{"compound": "hydrogenated amorphous silicon carbonitride (a-SiCN:H, 21 at.% H, Si46N32C26H28 cell)", "system": "reaction Si-N + H2O → Si-OH + H-N of one molecule with one Si-N bond, for one representative 1.79 Å Si–N bond, attacked Si coordinated by 4 N, leaving N by 3 Si, at 115° and 124° to the breaking bond", "method": "r2SCAN+rVV10", "remark": "the glass is a bond-switching model; other bonds change too; this glass's gap and easiest reactions may be those of defects", "zero-point energy correction to the pre-reaction complex energy (relative to the free gas and the empty glass) [eV]": 0.12}
{"compound": "SiO2 (amorphous)", "system": "reaction Si-O + HBr → Si-Br + H-O of one molecule with one Si-O bond, one representative site, d(Si–O) = 1.61 Å, ∠Si–O–Si = 158°, attacked Si bound to 4 O, leaving O to 2 Si", "method": "r2SCAN+rVV10", "remark": "a learned potential made the glass", "zero-point energy correction to the pre-reaction complex energy (relative to the free gas and the empty glass) [eV]": 0.05, "ZPE correction to ΔE_rxn (relative to the separated gas molecule and glass) [eV]": 0.14}
{"compound": "Si-rich hydrogenated amorphous silicon nitride (a-SiN:H, 13 at.% H, Si52N56H16 supercell)", "system": "reaction Si-H + H2O → Si-OH + H2 of one molecule with one Si-H bond, one representative bond, length 1.48 Å, reacting Si center with 1 H and 3 N neighbors, departing H with 1 Si", "method": "r2SCAN+rVV10", "remark": "the glass is a bond-switching model", "zero-point energy correction to the pre-reaction complex energy (relative to the free gas and the empty glass) [eV]": 0.06, "ZPE(TS) − ZPE(free gas) − ZPE(empty glass) [eV]": -0.04, "zero-point contribution to the reaction energy (referenced to the isolated molecule and the empty glass, by-product in the gas phase) [eV]": -0.16}
{"compound": "porous organosilicate glass (SiCOH) with a CH3:Si ratio of 2:3 (Si27C18O45H54 model)", "system": "reaction Si-O + NH3 → Si-NH2 + H-O of one molecule with one Si-O bond, attack at the Si of one SiO3C1 unit, 1.62 Å bond taken as typical, leaving O shared by 2 Si with a bridging angle of 141°", "method": "r2SCAN+rVV10", "remark": "the glass is a bond-switching model", "zero-point energy correction to the pre-reaction complex energy (relative to the free gas and the empty glass) [eV]": 0.05, "ZPE(TS) − ZPE(free gas) − ZPE(empty glass) [eV]": -0.01, "ZPE correction to ΔE_rxn (relative to the separated gas molecule and glass) [eV]": 0.07}
{"compound": "amorphous SiOCN (hydrogen content 11 at.%, cell composition Si40O40N18C10H14)", "system": "reaction Si-C + H2 → Si-H + H-C of one molecule with one Si-C bond, scission of one 1.98 Å bond chosen for its low-energy product, with 3 O and 1 C around the attacked silicon and 2 H and 2 Si around the leaving carbon, whose other bonds lie 101°, 102° and 140° from it", "method": "r2SCAN+rVV10", "remark": "the glass is a bond-switching model", "zero-point energy correction to the pre-reaction complex energy (relative to the free gas and the empty glass) [eV]": 0.03, "ZPE correction to ΔE_rxn (relative to the separated gas molecule and glass) [eV]": 0.27}
{"compound": "OSG network (SiCOH) of composition Si30C10O55H30 with a third as many CH3 groups as silicon atoms", "system": "reaction Si-CH3 + HF → Si-F + CH4 of one molecule with one Si-CH3 bond, representative scissile bond of 1.83 Å, attacked Si center bearing 3 O and 1 C, departing C bearing 3 H and 1 Si, angled 110°, 110° and 112° from that bond", "method": "r2SCAN+rVV10", "remark": "the glass is a bond-switching model", "zero-point energy correction to the pre-reaction complex energy (relative to the free gas and the empty glass) [eV]": 0.08, "ZPE(TS) − ZPE(free gas) − ZPE(empty glass) [eV]": -0.02, "zero-point contribution to the reaction energy (referenced to the isolated molecule and the empty glass, by-product in the gas phase) [eV]": 0.04}
{"compound": "amorphous SiC:H with a hydrogen content of 42 at.% (simulation cell Si40C44H60)", "system": "reaction Si-C + H2 → Si-H + H-C of one molecule with one Si-C bond, one representative site: d(Si–C) = 1.88 Å, attacked Si neighbors 4 C, leaving C neighbors 2 H + 2 Si, ∠Si–C–X = 107°, 108°, 111° from this bond", "method": "r2SCAN+rVV10", "remark": "the glass is a bond-switching model", "zero-point energy correction to the pre-reaction complex energy (relative to the free gas and the empty glass) [eV]": 0.04, "ZPE correction to ΔE_rxn (relative to the separated gas molecule and glass) [eV]": 0.29}
{"compound": "phosphosilicate glass with one P to eight Si (modelled as Si32P4O74)", "system": "reaction P-O + H2 → P-H + H-O of one molecule with one P-O bond, at one 1.58 Å bond picked for a low transition state, with the attacked P bonded to 4 O, and the leaving O to 1 P and 1 Si at an angle of 143° to the bond", "method": "r2SCAN+rVV10", "remark": "the glass is a bond-switching model", "zero-point energy correction to the pre-reaction complex energy (relative to the free gas and the empty glass) [eV]": 0.09, "ZPE correction to ΔE_rxn (relative to the separated gas molecule and glass) [eV]": 0.28}
{"compound": "hydrogenated amorphous silicon, with 10% H (modelled as H12Si108)", "system": "reaction Si-Si + NH3 → Si-NH2 + H-Si of one molecule with one Si-Si bond, at one 2.45 Å bond picked for a low product, with the attacked Si bonded to 1 H and 3 Si, and the leaving Si to 4 Si at angles of 109°, 119° and 122° to the bond", "method": "r2SCAN+rVV10", "remark": "a learned potential made the glass; other bonds change too; some cells of the glass have a lower form; the energy may include a settling of the glass", "zero-point energy correction to the pre-reaction complex energy (relative to the free gas and the empty glass) [eV]": 0.10}
{"compound": "organosilicate glass (SiCOH) with CH2 as a quarter of its bridges (modelled as Si32C16O48H32)", "system": "reaction Si-O + HCl → Si-Cl + H-O of one molecule with one Si-O bond, at one 1.63 Å bond picked for a low product, with the attacked Si bonded to 3 O and 1 C, and the leaving O to 2 Si at an angle of 148° to the bond", "method": "r2SCAN+rVV10", "remark": "the glass is a bond-switching model", "zero-point energy correction to the pre-reaction complex energy (relative to the free gas and the empty glass) [eV]": 0.06, "ZPE correction to ΔE_rxn (relative to the separated gas molecule and glass) [eV]": 0.14}
{"compound": "hydrogenated amorphous silicon carbonitride (SiCN:H) with 39% H (modelled as Si36N22C28H54)", "system": "reaction Si-CH3 + HCl → Si-Cl + CH4 of one molecule with one Si-CH3 bond, at one 1.87 Å bond picked as typical, with the attacked Si bonded to 4 C, and the leaving C to 3 H and 1 Si at angles of 111°, 111° and 112° to the bond", "method": "r2SCAN+rVV10", "remark": "the glass is a bond-switching model", "zero-point energy correction to the pre-reaction complex energy (relative to the free gas and the empty glass) [eV]": 0.05, "zero-point contribution to the reaction energy (referenced to the isolated molecule and the empty glass, by-product in the gas phase) [eV]": 0.08}
{"compound": "a-SiOₓ (x = 1.5, Si44O66 model)", "system": "reaction Si-Si + NH3 → Si-NH2 + H-Si of one molecule with one Si-Si bond, at one 2.42 Å bond selected for low transition-state energy, attacked Si coordinated by 2 O and 2 Si, leaving Si by 2 O and 2 Si, its other bonds at 102°, 111° and 117° to the breaking bond", "method": "r2SCAN+rVV10", "remark": "the glass is a bond-switching model", "zero-point energy correction to the pre-reaction complex energy (relative to the free gas and the empty glass) [eV]": 0.14, "ZPE(TS) − ZPE(free gas) − ZPE(empty glass) [eV]": 0.00, "ZPE correction to ΔE_rxn (relative to the separated gas molecule and glass) [eV]": 0.03}
{"compound": "fluorinated silicate glass (SiOF) containing 7 at.% F (Si36F8O68 cell)", "system": "reaction Si-O + HCl → Si-Cl + H-O of one molecule with one Si-O bond, at one 1.59 Å bond picked as typical, with the attacked Si bonded to 1 F and 3 O, and the leaving O to 2 Si at an angle of 153° to the bond", "method": "r2SCAN+rVV10", "remark": "the glass is a bond-switching model", "zero-point energy correction to the pre-reaction complex energy (relative to the free gas and the empty glass) [eV]": 0.05}
{"compound": "Hf2Si2O5N2 (amorphous)", "system": "reaction Si-N + NH3 → Si-NH2 + H-N of one molecule with one Si-N bond, one typical 1.72 Å Si–N bond, bonded neighbours: 2 O and 2 N for the target Si, 3 Si for the outgoing N, whose back-bonds lie at 109° and 128° to the bond", "method": "r2SCAN+rVV10", "remark": "a learned potential made the glass", "zero-point energy correction to the pre-reaction complex energy (relative to the free gas and the empty glass) [eV]": 0.17}
{"compound": "a-SiOₓ (x = 1.75, Si40O70 model)", "system": "reaction Si-Si + H2O → Si-OH + H-Si of one molecule with one Si-Si bond, at one 2.29 Å bond picked for a low transition state and as typical, with the attacked Si bonded to 3 O and 1 Si, and the leaving Si to 3 O and 1 Si at angles of 100°, 109° and 120° to the bond", "method": "r2SCAN+rVV10", "remark": "the glass is a bond-switching model", "zero-point energy correction to the pre-reaction complex energy (relative to the free gas and the empty glass) [eV]": 0.13, "ZPE correction to ΔE_rxn (relative to the separated gas molecule and glass) [eV]": 0.10}
{"compound": "amorphous SiBCN (hydrogen content 8 at.%, cell composition Si28B24N54C8H10)", "system": "reaction B-C + NH3 → B-NH2 + H-C of one molecule with one B-C bond, at one representative 1.55 Å B–C bond, attacked B coordinated by 2 N and 1 C, leaving C by 2 B and 2 Si at 99°, 111° and 118° to that bond", "method": "r2SCAN+rVV10", "remark": "the glass is a bond-switching model; other bonds change too; this glass's gap and easiest reactions may be those of defects", "zero-point energy correction to the pre-reaction complex energy (relative to the free gas and the empty glass) [eV]": 0.16}
{"compound": "SiO2 (amorphous, Si:OH = 6:1, model formula Si36O75H6)", "system": "reaction Si-OH + NH3 → Si-NH2 + H2O of one molecule with one Si-OH bond, at one 1.61 Å bond selected for a low transition-state energy, attacked Si coordinated by 4 O, leaving O by 1 H and 1 Si, Si–O–H angle 131°", "method": "r2SCAN+rVV10", "remark": "the glass is a bond-switching model", "zero-point energy correction to the pre-reaction complex energy (relative to the free gas and the empty glass) [eV]": 0.07, "zero-point contribution to the reaction energy (referenced to the isolated molecule and the empty glass, by-product in the gas phase) [eV]": -0.02}
{"compound": "LaAlO3 (amorphous)", "system": "reaction La-O + NH3 → La-NH2 + H-O of one molecule with one La-O bond, at one 2.37 Å bond picked for a low product, with the attacked La bonded to 6 O, and the leaving O to 4 La at angles of 96°, 115° and 138° to the bond", "method": "r2SCAN+rVV10", "remark": "a learned potential made the glass; other bonds change too", "zero-point energy correction to the pre-reaction complex energy (relative to the free gas and the empty glass) [eV]": 0.16}
{"compound": "GeO2 (amorphous)", "system": "reaction Ge-O + H2 → Ge-H + H-O of one molecule with one Ge-O bond, attack at Ge 4-fold coordinated by O, leaving O 2-fold coordinated by Ge with a 114° bond angle, one 1.77 Å bond chosen for low TS and product energies", "method": "r2SCAN+rVV10", "remark": "a learned potential made the glass", "zero-point energy correction to the pre-reaction complex energy (relative to the free gas and the empty glass) [eV]": 0.13}
{"compound": "amorphous Si2N2O", "system": "reaction Si-N + HF → Si-F + H-N of one molecule with one Si-N bond, at one 1.75 Å bond picked for a low transition state, with the attacked Si bonded to 4 N, and the leaving N to 3 Si at angles of 115° and 154° to the bond", "method": "r2SCAN+rVV10", "remark": "a learned potential made the glass", "zero-point energy correction to the pre-reaction complex energy (relative to the free gas and the empty glass) [eV]": 0.07}
{"compound": "amorphous Si28B6P4O75 (BPSG, 3 B : 2 P : 14 Si)", "system": "reaction Si-O + H2O → Si-OH + H-O of one molecule with one Si-O bond, one representative site, d(Si–O) = 1.61 Å, ∠Si–O–Si = 144°, attacked Si bound to 4 O, leaving O to 2 Si", "method": "r2SCAN+rVV10", "remark": "the glass is a bond-switching model; other bonds change too", "zero-point energy correction to the pre-reaction complex energy (relative to the free gas and the empty glass) [eV]": 0.13}
{"compound": "Si4O5N2 (amorphous)", "system": "reaction Si-N + NH3 → Si-NH2 + H-N of one molecule with one Si-N bond, for a single 1.81 Å bond selected for its low transition-state energy, attacked Si coordinated by 2 O and 2 N, leaving N by 3 Si at 86° and 150° to that bond", "method": "r2SCAN+rVV10", "remark": "a learned potential made the glass; other bonds change too", "zero-point energy correction to the pre-reaction complex energy (relative to the free gas and the empty glass) [eV]": 0.15}
{"compound": "ZrO2 (amorphous)", "system": "reaction Zr-O + NH3 → Zr-NH2 + H-O of one molecule with one Zr-O bond, for one representative 2.05 Å Zr–O bond, attacked Zr coordinated by 7 O, leaving O by 3 Zr, at 98° and 140° to the breaking bond", "method": "r2SCAN+rVV10", "remark": "a learned potential made the glass; other bonds change too; includes a lasting rearrangement of the glass", "zero-point energy correction to the pre-reaction complex energy (relative to the free gas and the empty glass) [eV]": 0.17}
{"compound": "amorphous HfSiO4", "system": "reaction Si-O + H2 → Si-H + H-O of one molecule with one Si-O bond, at one 1.62 Å bond picked for a low transition state, with the attacked Si bonded to 4 O, and the leaving O to 1 Si and 2 Hf at angles of 98° and 155° to the bond", "method": "r2SCAN+rVV10", "remark": "a learned potential made the glass", "zero-point energy correction to the pre-reaction complex energy (relative to the free gas and the empty glass) [eV]": 0.14}